First-principles data

LiPd (space group P-6m2) | DFT-r2SCAN | mean Bader basin volume V$_{Bader}$ of Li 3.4 Å^3 | mean Bader basin volume V$_{Bader}$ of Pd 24.1 Å^3
Ca6V2N6H (space group R-3) | DFT-r2SCAN | mean Bader basin volume V$_{Bader}$ of Ca 12.8 Å^3 | mean Bader basin volume V$_{Bader}$ of V 10.8 Å^3 | mean Bader basin volume V$_{Bader}$ of N 17.9 Å^3 | mean Bader basin volume V$_{Bader}$ of H 14.9 Å^3
C$_5$H$_6$N$_2$O$_4$ (space group P$\bar{1}$) | r²SCAN+rVV10 | mean Bader basin volume V$_{Bader}$ of C 8.1 Å^3 | mean Bader basin volume V$_{Bader}$ of H 3.8 Å^3 | mean Bader basin volume V$_{Bader}$ of O 16.6 Å^3 | mean Bader basin volume V$_{Bader}$ of N 12.1 Å^3
La2HfSe5 (space group Pnma) | DFT-r2SCAN | mean Bader basin volume V$_{Bader}$ of La 21.1 Å^3 | mean Bader basin volume V$_{Bader}$ of Hf 13.5 Å^3 | mean Bader basin volume V$_{Bader}$ of Se 28.9 Å^3
V$_6$SnSb (space group Pm$\bar{3}$) | DFT-r2SCAN | mean Bader basin volume V$_{Bader}$ of V 12.5 Å^3 | mean Bader basin volume V$_{Bader}$ of Sn 21.7 Å^3 | mean Bader basin volume V$_{Bader}$ of Sb 22.6 Å^3
La$_2$Pd$_2$Ga$_3$ (space group C2/m) | DFT-r2SCAN | mean Bader basin volume V$_{Bader}$ of La 22.6 Å^3 | mean Bader basin volume V$_{Bader}$ of Pd 21.8 Å^3 | mean Bader basin volume V$_{Bader}$ of Ga 19.0 Å^3
RuPtZnAl (space group F-43m) | DFT-r2SCAN | mean Bader basin volume V$_{Bader}$ of Ru 18.2 Å^3 | mean Bader basin volume V$_{Bader}$ of Pt 21.2 Å^3 | mean Bader basin volume V$_{Bader}$ of Zn 9.9 Å^3 | mean Bader basin volume V$_{Bader}$ of Al 4.9 Å^3
TlAuSe (space group Imma) | r²SCAN+rVV10 | mean Bader basin volume V$_{Bader}$ of Tl 28.2 Å^3 | mean Bader basin volume V$_{Bader}$ of Au 24.0 Å^3 | mean Bader basin volume V$_{Bader}$ of Se 29.7 Å^3
Cs$_2$CaPuO$_6$ (space group Fm$\bar{3}$m) | DFT-r2SCAN | mean Bader basin volume V$_{Bader}$ of Cs 29.2 Å^3 | mean Bader basin volume V$_{Bader}$ of Ca 12.7 Å^3 | mean Bader basin volume V$_{Bader}$ of Pu 12.3 Å^3 | mean Bader basin volume V$_{Bader}$ of O 14.7 Å^3
C$_3$HO$_6$Tb (space group Pnma) | r²SCAN+rVV10 | mean Bader basin volume V$_{Bader}$ of Tb 13.3 Å^3 | mean Bader basin volume V$_{Bader}$ of H 3.8 Å^3 | mean Bader basin volume V$_{Bader}$ of C 5.3 Å^3 | mean Bader basin volume V$_{Bader}$ of O 14.5 Å^3
CsZnTiOF$_5$ (space group Imma) | DFT-r2SCAN | mean Bader basin volume V$_{Bader}$ of Cs 37.1 Å^3 | mean Bader basin volume V$_{Bader}$ of Zn 8.5 Å^3 | mean Bader basin volume V$_{Bader}$ of Ti 6.7 Å^3 | mean Bader basin volume V$_{Bader}$ of O 15.2 Å^3 | mean Bader basin volume V$_{Bader}$ of F 14.3 Å^3
KNaGa$_2$Cl$_8$ (space group R$\bar{3}$) | r²SCAN+rVV10 | mean Bader basin volume V$_{Bader}$ of K 23.6 Å^3 | mean Bader basin volume V$_{Bader}$ of Na 9.3 Å^3 | mean Bader basin volume V$_{Bader}$ of Ga 10.9 Å^3 | mean Bader basin volume V$_{Bader}$ of Cl 32.3 Å^3